At the a search for surface states (r²SCAN) level, MgBeTe2 (I-42d) (remark: may differ on a face or cut of like energy) shows a theoretical band gap of the surface at the semilocal level of 2.54 eV.
According to a search for surface states (r²SCAN+rVV10), AgMgBeAlTe4 (I-4) has a theoretical band gap of the surface at the semilocal level of 1.81 eV.
According to a search for surface states (r²SCAN), Ga₂Ge₂O₇ (No. 14) has a theoretical band gap of the surface at the semilocal level of 3.07 eV.
At the a search for surface states (r²SCAN) level, Ga2Te3 (Cc) shows a theoretical band gap of the surface at the semilocal level of 0.78 eV.
At the a search for surface states (r²SCAN+rVV10) level, TlGeCl₃ (No. 19) (remark: may differ on a face or cut of like energy) shows a theoretical band gap of the surface at the semilocal level of 3.19 eV.
According to a search for surface states (r²SCAN), hexagonal GaInO₃ has a theoretical band gap of the surface at the semilocal level of 1.49 eV.
At the a search for surface states (r²SCAN) level, gallium phosphate (No. 13) shows a theoretical band gap of the surface at the semilocal level of 4.89 eV.
At the a search for surface states (r²SCAN+rVV10) level, CdMgTe₂ (No. 122) (remark: may differ on a face or cut of like energy) shows a theoretical band gap of the surface at the semilocal level of 2.10 eV.
According to a search for surface states (r²SCAN+rVV10), wurtzite beryllium telluride (remark: may differ on a face or cut of like energy) has a theoretical band gap of the surface at the semilocal level of 2.31 eV.
At the a search for surface states (r²SCAN+rVV10) level, InMgPSe (No. 31) shows a theoretical band gap of the surface at the semilocal level of 1.75 eV.
According to a search for surface states (r²SCAN), Be₄Zn₂CdMgTe₈ (No. 1) (remark: may differ on a face or cut of like energy) has a theoretical band gap of the surface at the semilocal level of 2.35 eV.
At the a search for surface states (r²SCAN) level, IrSiS (No. 14) shows a theoretical band gap of the surface at the semilocal level of 0.93 eV.
At the a search for surface states (r²SCAN) level, Mg7Zn3O10 (P-6m2) (remark: may differ on a face or cut of like energy) shows a theoretical band gap of the surface at the semilocal level of 2.52 eV.
At the a search for surface states (r²SCAN) level, Al₂GeTe (No. 122) (remark: may differ on a face or cut of like energy) shows a theoretical band gap of the surface at the semilocal level of 0.88 eV.
At the a search for surface states (r²SCAN) level, Al₃CaBO₇ (No. 2) shows a theoretical band gap of the surface at the semilocal level of 4.48 eV.
At the a search for surface states (r²SCAN) level, MgCu₂Sr₄Te₂Se₂F₄ (No. 115) (remark: may differ on a face or cut of like energy) shows a theoretical band gap of the surface at the semilocal level of 1.60 eV.